Computed values

rhombohedral hafnium titanium chromium nitride HfTi<sub>2</sub>Cr<sub>2</sub>N<sub>5</sub> (space group No. 160) (biaxial ε<sub>∥</sub> = +2.4%, (0001) plane) was studied in HSE12, where its volume equals 10.0 A^3/atom.
trigonal hafnium platinum vanadium sulfide HfPtVS<sub>6</sub> (space group No. 149) (lattice parameters set to HfZrVS<sub>6</sub> values) was studied in sX-LDA, where its net spin moment equals 0.17 μ_B/atom.
Co2N (space group Pnnm) was studied in MS0 (remark: doubtful: it relaxed to a cell whose proportions differ from the given one's by over 8%), where its formation enthalpy equals 0.25 eV atom⁻¹.
rhombohedral barium bismuth tantalum oxide Ba<sub>2</sub>BiTaO<sub>6</sub> (space group No. 148) (sheared by +2.4% between the [1-100] and [0001] axes) was studied in LDA, where its electron effective mass equals 0.46 m_0.